First-principles data

| crystal | system | theory | remark | result |
|---|---|---|---|---|
| Mo(110) with its terrace covered by 3.6 F per nm² | etch step *MoOF + *F → MoOF2(g) (the Mo is an adatom, and takes F from the terrace), 1.12 nm^2 surface supercell | transition-state theory on r2SCAN+rVV10 | not checked against measurements; a higher saddle may lie on the way; a lower path may exist; the products lie above the transition state | log10 of the rate constant for crossing the barrier (in s⁻¹) at 25 °C -1.6; log10 of the rate constant for crossing the barrier (in s⁻¹) at 250 °C 4.5; log10 of the rate constant for crossing the barrier (in s⁻¹) at 600 °C 7.8 |
| the reaction SiH2N(CH3)2* → N(CH3)2* + SiH2* on Si-terminated NbSi2(10-12) | - | harmonic transition-state theory on RPBE//rev-vdW-DF2 | the barrier may be too low, as DFT didn't follow the whole path | log10 of the rate constant of the forward reaction in s⁻¹ at 200 °C 8.0; log10 of the rate constant of the forward reaction in s⁻¹ at 300 °C 8.9; log10 of the rate constant of the forward reaction in s⁻¹ at 400 °C 9.5; log10 of the reverse rate coefficient in s⁻¹ per surface site at 300 °C, for unit coverages of the reacting species 7.7 |